Formula; Space group; Case; Functional; Remark; Result
(10-10)-oriented trigonal Pd2Ag7 surface; P-31m, trigonal; 12.8 Å film; DFT-LDA; doubtful: it includes the strain energy of another functional's geometry; surface energy 1.74 J/m^2
NbPd; -; (101) film, about 9 Å thick ({111} on the underlying cubic axes), with Mn for the outermost Nb; PBEsol+SOC; -; work function Φ 4.31 eV
SnGe3; I-42d; (110) surface, 6.3 Å film, hydrogen-capped; r2SCAN+D3(BJ)+SOC; -; ionization potential 4.71 eV
rhombohedral ZrTa2Ir2Ga2; R-3m, rhombohedral; -; PET-OMat-S (machine-learned potential); -; "c44 64.93 GPa; Hill-averaged Poisson ratio 0.305; polycrystalline longitudinal sound velocity 4.228 km/s; transverse sound velocity v_t of the polycrystalline aggregate 2.238 km/s; Debye temperature (elastic) 281.6 K"
ScMo2Al4; I4/mmm; (101) surface, 4.1 Å film; SG4; doubtful: it includes the strain energy of another functional's geometry; surface energy 1.92 J/m^2
Nb2VCN2; P3m1; -; GGA-PBEsol; -; density of states N(E) averaged over approximately E_F ± 0.4 eV 0.438 states/eV per atom
K4Cu2SbBi; Amm2; -; GGA-PBEsol; -; ΔH_f -0.25 eV/atom
(110)-oriented cubic AuBi surface; Fm-3m, cubic; 10.3 Å film; r2SCAN+SOC; -; density of states N(E) averaged over approximately E_F ± 0.2 eV 0.562 states/eV per atom
Hf4Co7Ge6; Im-3m; Cd substituting for Ge, 1 in 12; r2SCAN+SOC; -; density of states N(E) averaged over approximately E_F ± 0.4 eV 0.384 states/eV per atom
PtSSe; P-3m1; sheet, 1 layer; r2SCAN+D3(BJ); doubtful; ionization potential 5.90 eV
(010)-oriented orthorhombic HfNiGe surface; Pnma, orthorhombic; 9.6 Å film; GGA-PBEsol; -; theoretical bandgap energy 0.00 eV
MgZn6Se7; R3m; neutral Se vacancy (site 6 of 7), 42-atom cell, from the pure elements; PBEsol+D3(BJ); doubtful: it includes the strain energy of another functional's geometry; formation enthalpy 3.82 eV